Calculated properties

We ran DFT (r2SCAN) on MgPtZn [P-62m] and found that its cell volume per atom is 16.6 Å^3/atom.

When AgPd₃Sr₂ [P6₃/mmc, #194] is calculated with DFT (r2SCAN), the modulus of the palladium nuclear quadrupole coupling e²Qq/h is 174 MHz, the highest-frequency Pd NQR line is 51.8 MHz, the electric field gradient V_zz at Ag is -13.1 ×10²¹ V/m² and the EFG asymmetry parameter η at the Ag site is 0.00.

We ran r²SCAN+rVV10 on InSiS₃ [C2/m, #12] and found that its nearest-neighbour Si–S distance is 2.11 Å and its nearest-neighbour In–S distance is 2.59 Å.

When AgPd₄Sb [C2/m, #12] is calculated with DFT (r2SCAN), the ρλ product along the least favorable axis is 17.6 ×10⁻¹⁶ Ω m².

When Zn₄Ag₃MgCa₂ [P4̄m2, #115] is calculated with DFT (r2SCAN), the electric field gradient V_zz at Ca is 1.63 ×10²¹ V/m², the EFG asymmetry parameter η at the Ca site is 0.37, the modulus of the calcium nuclear quadrupole coupling e²Qq/h is 1.61 MHz, the highest-frequency Ca NQR line is 0.340 MHz, the electric field gradient V_zz at Mg is -0.36 ×10²¹ V/m² and the EFG asymmetry parameter η at the Mg site is 0.00.

When NiMg₁₄SrO₁₆ [Pmmm, #47] is calculated with r²SCAN+U, the modulus of the nickel nuclear quadrupole coupling e²Qq/h is 41.7 MHz and the highest-frequency Ni NQR line is 20.9 MHz.

When Pt₄Ac₃Si₂ [C2/m, #12] is calculated with DFT (r2SCAN), the electric field gradient V_zz at Si is 2.18 ×10²¹ V/m² and the EFG asymmetry parameter η at the Si site is 0.01.

We ran DFT (r2SCAN) on V₂Zr₂C₃ [C2/m, #12] and found that its imaginary part of the interband dielectric function at 3 eV is 11 and its imaginary part of the interband dielectric function at 5 eV is 11.

We ran DFT (r2SCAN) on Bi₂CaF₈ [C2/m, #12] and found that its Bader partial charge averaged over Ca sites is 1.75 e, its Bader partial charge averaged over Bi sites is 2.28 e and its Bader partial charge averaged over F sites is -0.79 e.

When Hf6Sn2Si [P-62m] is calculated with DFT (r2SCAN), the avg. Im ε_inter for λ from 800 to 2500 nm is 29.

We ran r²SCAN shifted to the HSE06 gap on SrPbHgO2Cl2 [Cm] and found that its principal refractive index at 589 nm (axis nearly normal to the ab plane) is 2.04, its refractive index for 589 nm light polarised parallel to the b-axis is 2.05 and its refractive index at 589 nm in a direction 3° from the a axis is 2.10.

When InPt₆Sc₁₂ [Im3̄, #204] is calculated with DFT (r2SCAN), the Bader partial charge averaged over Sc sites is 1.37 e, the Bader partial charge averaged over Pt sites is -2.22 e and the Bader partial charge averaged over In sites is -3.06 e.

When AgNa₂KCl₄ [Cmcm, #63] is calculated with r²SCAN+rVV10, the mean K Bader volume is 20.9 Å^3, the mean Na Bader volume is 9.4 Å^3, the mean Ag Bader volume is 21.5 Å^3 and the mean Cl Bader volume is 33.8 Å^3.

We ran r²SCAN+rVV10 on Cs3AuHCl [P21/m] and found that its mean Cs Bader volume is 40.1 Å^3, its mean Au Bader volume is 49.6 Å^3, its mean H Bader volume is 20.8 Å^3 and its mean Cl Bader volume is 39.2 Å^3.

We ran r²SCAN+U on MnSb₂O₆ [C2/m, #12] and found that its mean Mn Bader volume is 9.2 Å^3, its mean Sb Bader volume is 9.5 Å^3 and its mean O Bader volume is 13.1 Å^3.

We ran r²SCAN+rVV10 on K₃GeTe₃ [C2/c, #15] and found that its hole effective mass along the b axis is 2.5 mₑ, its hole effective mass at 25° from the normal to the ab plane is 2.5 mₑ and its effective mass of holes in a direction inclined at 5° to [101̄] is 4.0 mₑ.